DFT results

the reaction (CH3)2NNH2* → N(CH3)2* + NH2* on Ru(0001) precovered with 3.1 Me-amd per nm², 1.59 nm² cell, Me-amd: N,N'-dimethylacetamidinate / r2SCAN+rVV10//rev-vdW-DF2 (remark: the same calculation in rev-vdW-DF2 missed its lab check on clean surfaces' barriers; the barrier may be too high, as the path starts above the reactants' lowest state) / activation barrier from the adsorbed reactant: 1.06 eV / energy of the transition state relative to the gas-phase reactant: 0.44 eV
cyclo[C(CH₂CH)CHCHCHCH]* → cyclo[C(CH₂C)CHCHCHCH]* + H* on Ir(100) / RPBE//rev-vdW-DF2 / activation barrier from the adsorbed reactant: 0.71 eV